formula & space group & method & result \\
\hline
AuCaSb & #216 & r2SCAN meta-GGA & theoretical bandgap 0.00 eV \\
Eu5Nb4O16(AsO4) & C2/c & r2SCAN meta-GGA & E_f -2.99 eV per atom \\
LiBa4Bi3O12 & Im-3m & r2SCAN meta-GGA & net magnetization 0.00 μB per atom \\
As2PtSi2 & #14 & r2SCAN+rVV10 & compression modulus 125 GPa \\
Mn2PdPt & #139 & DFT (PBE) & net magnetization 0.00 μB per atom \\
BaS2O7 & P2/c & r2SCAN meta-GGA & net magnetization 0.00 μB per atom \\
AuGaNa & #189 & r2SCAN meta-GGA & E_f -0.34 eV per atom \\
FeO3S & #62 & r2SCAN+U & theoretical bandgap 3.20 eV \\
MnCuAs & Pnma & r2SCAN+rVV10 & E_f -0.26 eV per atom \\
Cl4MgMn & #43 & r2SCAN+U+rVV10 & ρ 2.81 g/cm3; energy above the convex hull of competing phases 16 meV atom⁻¹ \\
GePtS & #29 & r2SCAN+rVV10 & net magnetization 0.00 μB per atom \\
BaZrF6 & Cmme & HSE06 hybrid DFT & theoretical bandgap 8.73 eV \\
FeLiSe2 & #122 & r2SCAN meta-GGA & ρ 3.97 g/cm3; E_coh 3.62 eV per atom \\
Li7Rh & #35 & r2SCAN meta-GGA & E_f -0.01 eV per atom \\
Ba(OH)2·2H2O & Pm & r2SCAN+rVV10 & mean atomic volume 9.2 Å^3/atom \\
BrHg2I3 & #160 & HSE06 hybrid DFT & theoretical minimum direct band gap 2.73 eV \\